First-principles data

- BiGaO3 in Pcca: HSE06+D3 net moment 0.00 μB per atom
- Sc2CoSi2 in C2/m: DFT-PBEsol net moment 0.00 μB per atom
- ThCu2P2 in P-3m1: DFT-r2SCAN net moment 0.00 μB per atom
- Ti15GeO32 in P-4m2, tetragonal: r2SCANh net moment 0.00 μB per atom